compound; space group; theory; average volume per atom [Å³/atom]
Mg₂ZnSe₂S; Cmc2₁; r2SCAN+rVV10; 23.6